* triclinic ScIn5GaAl5TeS17 [P1, No. 1], Be substitutional on Al: the study of a defect (r²SCAN, against HSE06's band edges) defect's formation energy in mid-gap, under the growth that favours it 0.85 eV
* (001)-oriented tetragonal DyNbO4 surface [I41/a, No. 88]: r2SCAN meta-GGA (remark: 4f levels left out) semilocal electron affinity 3.39 eV, semilocal ionisation energy 7.75 eV